Calculated properties

Calculations on the TS of the protolysis Ta(OH)$_{2}$I$_{3}$(g) + H$_{2}$O(g) → Ta(OH)$_{3}$I$_{2}$(g) + HI(g) (2-step reaction in the singlet state, step 2) with ωB97X-D3(BJ) yield a Ta-I bond length (bond that breaks during the reaction) of 4.32 angstrom, a Mayer bond order of the Ta–I bond broken in the reaction of 0.03, a H-O bond length (bond that breaks during the reaction) of 1.29 angstrom, a Mayer bond order of the H–O bond broken in the reaction of 0.33, a Ta-O bond distance (bond that forms during the reaction) of 2.03 angstrom and a Mayer bond index of the Ta-O bond that the reaction creates of 0.78.
With RPBE, we obtain for hydrogen diffusing through bulk molybdenum (remark: the same calculation in r2SCAN missed its lab check) a Q = E$_{f}$ + E$_{m}$ (E$_{f}$ = 0 if no defect must form) of 0.16 eV.
Calculations on a C dopant on an O site adjacent to a Sc dopant on a Hf site (CO–ScHf) in monoclinic HfO$_{2}$ (charge +2, spin 1/2, on the O site with 3 Hf at a mean 2.08 Å, about C1 symmetry, nucleus: Sc with 6 O at 2.04 to 2.24 Å and 1 C at 2.65 Å, part of the defect, 2.65 Å from the atom with the most spin) with PBEsol on HSE06 geometries (remark: transition-metal guests' couplings missed their lab check) yield a scandium-45 isotropic hyperfine constant of -3.13 MHz and a (A$_{∥}$ − a$_{iso}$)/2 for the ⁴⁵Sc nucleus of -0.75 MHz.
Calculations on the reaction Al(dmap)Cl2* → AlCl2* + dmap* on Al/Cu-terminated η2-CuAl(001) (axes b < c < a) (dmap: 1-dimethylamino-2-propoxide) with rev-vdW-DF2 (remark: the surface itself rearranges; DFT didn't follow the whole path) yield a stretched Al-O bond length in the TS geometry (bond breaking) of 2.82 angstrom, an imaginary frequency of the transition state (magnitude, rigid slab) of 98 1/cm, a net adsorbate charge at the transition state from Bader analysis of -0.86 e and a ΔE$_{ZPE}$‡ for the forward reaction of -0.05 eV.
With r²SCAN on HSE06 geometries, we obtain for Tc on Ti's site in rutile TiO2 (P42/mnm) (charge 0, spin 3/2, about D2h symmetry, nucleus: Ti with 6 O at 1.93 to 2.00 Å, 3.57 Å from the atom with the most spin, mean of 4 alike) (remark: not checked against measurements) a ⁴⁷Ti quadrupolar coupling constant of -18.3 MHz.
With a mean-field microkinetic model on rev-vdW-DF2 (worse than guessing on published processes), we obtain for thermal ALD of Cu on Cu(111) from Cu(acac)2, then CH3CH2OH (doses: 10 Pa for 2 s then 100 Pa for 10 s, with 5 s purges, acac: acetylacetonate) (remark: this model missed its lab check; the precursor already loosens a ligand as it lands; the model has no sink for the precursor's carbon, so any that stays limits growth; self-limited growth) a net Cu gain per ALD cycle at a substrate temperature of 100 °C of 1.5 atoms/nm².
With r²SCAN+rVV10, we obtain for a single Nb adatom on bare CoSi2(111), ending in a Si-Co-Si trilayer (no chemical reaction with the support) (remark: this method missed its lab check) an adatom adsorption energy vs. free atom, sign chosen so that positive means bound of 7.54 eV.
Calculations on an extra Cl atom in amorphous Ir45Ta55 (in one cell, at the highest saddle of the easiest endless path, with nearby atoms Ta 2.35, Ir 2.38, Ta 2.38, Ta 2.39, Ir 2.50, Ta 2.91 Å away, without zero-point energy) with RPBE on rescaled r²SCAN geometries (remark: not checked against measurements; a most stable site has a host atom moved to another place, and a lower one may have been missed; for H in metallic glasses such barriers are mostly above the measured ones; a learned potential made the glass) yield a diffusion energy barrier of 1.87 eV.
With rev-vdW-DF2, we obtain for iodine adatom on CH$_{2}$CHCH$_{2}$-precovered rhodium (111) (3.0 × 10¹⁴ CH$_{2}$CHCH$_{2}$ per cm²) (in-plane cell area 1.01 nm²) (remark: this method missed its lab check on clean surfaces) an E$_{ads}$ (negative if bound) of -3.29 eV and a change in adsorption energy relative to the clean surface (positive = weaker binding) of 0.10 eV.
With ωB97M-V/SMD//B3LYP-D4, we obtain for the first intermediate along the aqueous pathway for HF cleavage of the Si-Ge bond of SiH(OH)$_{2}$-GeH$_{3}$ with H$_{3}$O⁺ present (SiGe cluster) (3 further explicit waters, etchant at 1 mol/L, its parts already together, associative path; at this point: adduct) a Wiberg bond index (WBI) for the Si-Ge bond to the departing group of 0.77, an IAO atomic charge at the Si centre of 1.41 e, a net atomic charge of the leaving Ge from IAO population analysis of 0.01 e and a Si-F WBO (newly formed bond) of 0.46.
Calculations on a Rh interstitial (Rh$_{\mathrm{i}}$) in 4H-SiC (P6$_{3}$mc) (4H polytype, charge +1, spin 1, about C3v symmetry, nucleus: Si with 4 C at 1.79 to 2.04 Å and 1 Rh at 2.17 Å, 2.17 Å from the atom with the most spin, mean of 3 alike) with HSE (remark: the ground state is unsure) yield a spin-up minus spin-down electron count in the atom's Voronoi cell of 0.037 electrons, an integrated p spin density inside the atomic PAW sphere of 0.025 electrons and a d-projected spin magnetization within the atom's PAW sphere of -0.002 electrons.
With RPBE on rescaled r²SCAN geometries, we obtain for interstitial F (F$_{\mathrm{i}}$) diffusion in IrSi (Pnma) (stable configuration: substitutional F on the Si sublattice plus the ejected Si atom) (remark: not checked against measurements; one hop wasn't confirmed by a DFT saddle, so a barrier may be higher) a 3D migration energy barrier E$_{m}$ without zero-point correction of 1.18 eV and a migration energy E$_{m}$ for three-dimensional diffusion including r2SCAN ZPE of 1.15 eV.
With LAK on r²SCAN geometries, we obtain for the metal atom (of those within 4 Å) whose 1s level changes most at an O vacancy (charge +2) in amorphous InGaO_x (In/Ga = 2/1) (remark: such values missed their lab check, which had only other elements; a learned potential made the glass; some sites include a lasting rearrangement of the glass) a mean absolute ¹¹⁵In NQCC (C_Q) for the 5 sites with 6 O in the first coordination shell of 190 MHz.
With r²SCAN ΔSCF on r²SCAN+rVV10 geometries, we obtain for an O atom (in C5MoO5; bonded to C, and to Si of the surface; O-C 1.35 Å, O-surface Si 1.66 Å) of reacted Mo(CO)6 (split into C5MoO5 (on N and Si) and CO (on N and Si)) on bare β-Si3N4(0001) (coverage 0.67 per nm²) (remark: its lab check passed, but had no case like this; the surface is metastable, as it has a lower form; other products may be lower) an O 1s core ionization energy (relative to the vacuum level of the surface with no adsorbate, calibrated using one experimental peak) of 538.20 eV.
With r²SCAN+rVV10//rev-vdW-DF2, we obtain for solid Ca(C12H26O6)(hfac)2 (C12H26O6 has SMILES COCCOCCOCCOCCOCCOC) (molecular crystal, SG C2/c, 4 f.u./primitive cell, hypothetical packing modeled on the Ba analog) (remark: the same calculation in rev-vdW-DF2 missed its lab check on differences between like compounds) an E$_{sub}$ (no ZPE or thermal corrections) of 163.9 kJ/mol and a sublimation enthalpy at 298 K, estimated as the static lattice energy magnitude minus 2RT of 159.0 kJ/mol.
With PBEsol (partly with r²SCAN force constants) + T-matrix and Boltzmann transport, we obtain for a Fe interstitial (Fe$_{\mathrm{i}}$) in rutile SnO$_{2}$ (P4$_{2}$/mnm) (q = +2, S = 4/2, without phonon–carrier scattering, n$_{def}$ = 1×10²⁰ cm⁻³) (remark: the same calculation in r2SCAN missed its lab check on dopants that give free carriers; the defect's scattering is probably a little low; leaves out scattering by the defect's spin or reorientation) an average defect scattering rate of 1.5 THz phonons from the force-constant difference alone of 3.6 ns⁻¹, an average defect scattering rate of 2 THz phonons from the force-constant difference alone of 16 ns⁻¹, an average defect scattering rate of 3 THz phonons from the force-constant difference alone of 110 ns⁻¹, an average defect scattering rate of 4 THz phonons from the force-constant difference alone of 97 ns⁻¹, an average defect scattering rate of 6 THz phonons from the force-constant difference alone of 100 ns⁻¹ and an average defect scattering rate of 8 THz phonons from the force-constant difference alone of 170 ns⁻¹.
With RPBE//rev-vdW-DF2, we obtain for the reaction Ti(CH3)2Cp2* → Ti(cyclo[CCHCHCHCH])(CH3)2(Cp)* + H* on Si-terminated C54-TiSi2(111) precovered with 5.5 I per nm² (1.82 nm² cell) (remark: the surface itself rearranges; the layer rearranges into a higher form than its reference, and a lower one may exist; the reactant is unbound in this method, so this means little) an E$_{a}$ from the adsorbed reactant of 2.95 eV.
Calculations on substitutional Mo (MoGe) in diamond-cubic Ge (experimental a₀, defect charge 0, spin state S = 1, approx. Td) with r²SCAN on HSE06 geometries yield a total spin-up minus spin-down population of the Ge atoms of 0.14 electrons and a total spin-up minus spin-down population of the Mo atoms of 1.86 electrons.
With r²SCAN with HSE06 band edges, we obtain for a Ca dopant on a Li site (CaLi) in ferroelectric LiTaO$_{3}$ (R3c) (dopant-favourable growth limit, (Δμ_Ca, Δμ_Li) = (-2.67, -1.27) eV with respect to the elements) (remark: not checked against measurements) a formation energy E$_{f}$ of the defect with charge +1 for a Fermi level at the top of the valence band of -3.54 eV and a midgap formation energy of -0.83 eV.
Calculations on an ordered monolayer of the amine C8H19N (R-NH2 → RNH2*, R = octyl) on bare Ir(111) surface (grafting density 3.93 molecules/nm², 1 per simulation cell) with BEEF-vdW on rev-vdW-DF2 geometries (remark: not checked against measurements; a thicker slab probably binds a little more strongly) yield an average reaction energy per adsorbate (uncoated surface and gas as reference, negative = favourable) of -1.19 eV.
With r²SCAN with a full core hole, we obtain for an O atom (of a hydroxyl; neighbours Ga at 2.11 Å (which has 6 O), In at 2.18 Å (6 O), In at 2.51 Å (6 O); H at 1.008 Å; 1.01 Å from the defect) at interstitial H (charge +1; as a hydroxyl; nearest metals Ga at 2.5 Å, In at 2.5 Å, In at 2.6 Å, Ga at 2.7 Å and In at 2.8 Å) in a-InGaZnO (In:Ga:Zn = 4:2:3) (broadening of 1 eV, energy axis shifted so the ZnO peak matches experiment) (remark: such values missed their lab check; a learned potential made the glass) an E$_{onset}$ (O K-edge, σ = 0.25 Mb) of 532.97 eV, a spectral centroid E$_{c}$ of the oxygen K-edge absorption in the range 528 to 548 eV of 539.31 eV, an energy of the 1st of 2 peaks in the oxygen K-edge X-ray absorption spectrum of 535.2 eV and an O K-edge NEXAFS peak energy (2nd peak out of 2) of 539.8 eV.
Calculations on the reaction Ru(dmbd)(CO)3* → Ru(CH3C(CH2)C(CH2)CH2)(CO)3* + H* on Al-terminated RuAl(100) precovered with 14.9 Al per nm² (1.61 nm² cell, dmbd: 2,3-dimethylbutadiene) with optB88-vdW//rev-vdW-DF2 (remark: the same calculation in rev-vdW-DF2 missed its lab check on clean surfaces' barriers; the surface itself rearranges; an adsorbed state may be short-lived; the barrier may be far too high, as the path may not begin at the reactant's lowest pose; the layer is metastable; DFT didn't follow the whole path) yield an E$_{a}$ from the adsorbed reactant of 1.54 eV.
Calculations on nickel atoms randomly occupying aluminum lattice sites in Ni$_{5}$Al$_{3}$ (Cmmm) (defect site fraction 6.2/100 overall, 17% on Al sites, spin-polarized with FM initial guess) with GGA-PBEsol yield a mean absolute local magnetic moment of 0.00 μ_B and a max. abs. site magnetic moment of 0.24 μ_B.
With r²SCAN, we obtain for a F dopant on an O site adjacent to a H interstitial (F$_{\mathrm{O}}$–H$_{\mathrm{i}}$) in cubic Sc$_{2}$O$_{3}$ (charge -1, C1 symmetry, local vibrational mode: the 3rd highest of 3) a kinetic energy distribution (KED) fraction for the H atom in the defect of 0.87, a fraction of the mode's kinetic energy on one O atom 2.31 Å from the defect H atom of 0.02, a fraction of the mode's kinetic energy on one O atom 2.45 Å from the defect H atom of 0.02 and a tilt of the defect H atom's oscillation direction away from ⟨111⟩ of 7 deg.
Calculations on a Ca dopant on an Al site adjacent to a Zn dopant on an Al site (CaAl–ZnAl) in 2H-AlN (charge +1, spin 3/2, about Cs symmetry, nucleus: Ca with 5 N at 2.19 to 2.74 Å, part of the defect, 2.22 Å from the atom with the most spin) with HSE (remark: a state with opposed spins is lower; the ground state is unsure; the isotropic part lacks core polarization) yield a smallest principal ⁴³Ca hyperfine interaction constant by absolute value of -17.3 MHz, a ⁴³Ca principal hyperfine constant A$_{2}$ (middle in magnitude) of -23.6 MHz and a principal ⁴³Ca hyperfine coupling largest in magnitude of -26.0 MHz.
Calculations on an F atom (bonded to Si of the surface; one of 3 alike) of reacted ClF3 (split into Cl (on Si) and 3 × F (on Si)) on dimerized Si(100) (2×1) with a monolayer of Cl, one on each dimer atom (adsorbate coverage of 0.85 per nm²) with PBEsol ΔSCF on r²SCAN+rVV10 geometries (remark: not checked against measurements; other products may be lower) yield a F 1s core-electron binding-energy shift relative to molecular ClF$_{3}$ in the gas phase, F bound to Cl, mean over 3 atoms of -1.53 eV.
Calculations on Al on Zr's site next to Ga on Zr's site in monoclinic ZrO2 (P21/c) (charge -1, spin 1/2, about C1 symmetry, nucleus: Zr with 7 O at 2.05 to 2.35 Å, 4.89 Å from the atom with the most spin) with r²SCAN on HSE06 geometries (remark: this charge is never the stable one; the isotropic part is numerically unsure by about 3 MHz; the isotropic part lacks core polarization; in a test radical the isotropic part was over 25% off the all-electron value) yield a ⁹¹Zr isotropic hyperfine coupling constant of -2.70 MHz.
With r²SCAN on HSE06 geometries, we obtain for a Zr dopant on a Si site adjacent to a Cu interstitial (Zr$_{\mathrm{Si}}$–Cu$_{\mathrm{i}}$) in alpha-quartz SiO$_{2}$ (charge +2, spin 1/2, about C1 symmetry, nucleus: Zr with 4 O at 1.88 to 2.06 Å, part of the defect, 3.0 Å from the atom with the most spin) (remark: not checked against measurements) an e²qQ/h (⁹¹Zr) of -82.3 MHz.
Calculations on the reaction 2 Ni(dmap)2(g) + SiHCl3(g) + H2(g) → Ni2Si(s) + 2 Hdmap(g) + 2 CH3N(CH3)CH2C(CH3)O(g) + 3 HCl(g) (Hdmap: 1-dimethylamino-2-propanol, dmap: 1-dimethylamino-2-propoxide) with ωB97M(2) with measured sublimation enthalpies and rev-vdW-DF2's formation energy of the solid (remark: the same calculation in ωB97M-V missed its lab check) yield an enthalpy of reaction at 298 K of 2.33 eV.
With LAK on r²SCAN geometries, we obtain for cubic BN (F-43m) with Be on 1.56% of the B sites (1.3×10²¹ cm⁻³) (periodic array of neutral dopants, at the undoped r2SCAN lattice, no spin-orbit coupling) (remark: not checked against measurements) a ratio of free-hole concentration to dopant concentration of 1.
Calculations on gaseous TeMe(SiH3) (name: methyl(silyl)tellurium) with binary-encounter-Bethe (BEB) theory on G0W0 levels//ωB97X-D3(BJ) (remark: not checked against measurements) yield a Maxwellian electron-impact ionization rate coefficient at T$_{e}$ = 2 eV of 9.2e-16 m³/s, a Maxwellian electron-impact ionization rate coefficient at T$_{e}$ = 3 eV of 5.6e-15 m³/s, a Maxwellian electron-impact ionization rate coefficient at T$_{e}$ = 5 eV of 2.9e-14 m³/s and a Maxwellian electron-impact ionization rate coefficient at T$_{e}$ = 10 eV of 1.2e-13 m³/s.
With r²SCAN, we obtain for a Ga atom (bonded to 5 O; 3.57 Å from the defect) at an O vacancy holding one H (charge +1; as H on metal; the missing O was bonded to 2 In and 1 Ga; nearest metals In at 2.0 Å, Ga at 2.0 Å, In at 2.1 Å, Ga at 3.2 Å and Zn at 3.6 Å) in a-InGaZnO (In:Ga:Zn = 2:1:2) (remark: not checked against measurements; a learned potential made the glass; includes a lasting rearrangement of the glass; without the cell's charged background, about 0.2 eV higher per unit of positive charge; with the core hole its sign may differ) a ΔE$_{B}$(Ga 1s, initial state) with respect to the pristine-film Ga average of -0.02 eV and a change in the atom's initial-state Ga 1s binding energy on introducing the defect of -0.14 eV.